* solid Ti(C9H7)(NMe2)Cl2 (C9H7 has SMILES c1cc[c-]2cccc2c1), molecular crystal, P212121, Z = 4 (primitive cell): rev-vdW-DF2 Ti-Cl bond length (avg.) 2.286 Å, Ti-N bond length (avg.) 1.881 Å, Ti-C bond length (avg.) 2.378 Å, shortest intermolecular Cl···H distance 2.78 Å, shortest intermolecular Cl···C distance 3.36 Å, shortest intermolecular C···H distance 2.90 Å